Crystal & Case & Theory & Remark & Result \\
\hline
parallel bilayer of H-MoTe2 with its upper layer shifted 5/12 of the cell's long diagonal from AbA AbA stacking & at +1% biaxial strain, sites lettered from the bottom, anions in capitals, AbA BcB is at 1/3 & r2SCAN+rVV10 & not checked against measurements & energy relative to AbA BcB stacking 11.13 meV per unit cell; interlayer distance between facing atomic planes 3.625 Å; potential step (top vacuum minus bottom vacuum) -36.1 mV \\
0°-aligned WSe$_2$ homobilayer with a lateral offset midway between those of AbA BcB and AbA CaC stacking & stacking written from the bottom layer up, anion sites capitalized & RPA@PBEsol on r2SCAN+rVV10 geometries & not checked against measurements; sensitive to the layer spacing, which this method didn't relax & energy relative to AbA BcB stacking 14.10 meV per unit cell \\
0°-aligned WS$_2$ homobilayer with a lateral offset midway between those of AbA BcB and AbA CaC stacking & anion sites in capitals, lowest plane first, at a biaxial strain of +4% & rev-vdW-DF2 & not checked against measurements; sensitive to the choice of valence shells & energy relative to AbA BcB stacking 17.75 meV per unit cell; interlayer distance between facing atomic planes 3.113 Å \\
R-type MoSe$_2$ homobilayer with AbA AbA stacking & anion sites in capitals, lowest plane first, at a biaxial strain of +1% & rev-vdW-DF2 & not checked against measurements; sensitive to the choice of valence shells & energy relative to AbA BcB stacking 79.74 meV per unit cell; interlayer distance between facing atomic planes 3.786 Å \\
a parallel bilayer of MoS2 midway between AbA BcB and AbA CaC stacking & at +4% biaxial strain, sites lettered from the bottom, anions in capitals & HSE06-D3(BJ) on r2SCAN+rVV10 geometries & not checked against measurements; sensitive to the layer spacing, which this method didn't relax & energy relative to AbA BcB stacking 27.10 meV per unit cell \\
bilayer of H-MoSTe (Te-Mo-S from the bottom) on WSe2 with its upper layer shifted 7/12 of the cell's long diagonal from AbA AbA stacking & sites lettered from the bottom, anions in capitals, strained to a common lattice, AbA BcB is at 1/3 & r2SCAN+rVV10 & not checked against measurements & energy relative to AbA BcB stacking 3.14 meV per unit cell; interlayer distance between facing atomic planes 3.542 Å; potential step (top vacuum minus bottom vacuum) -1432.8 mV \\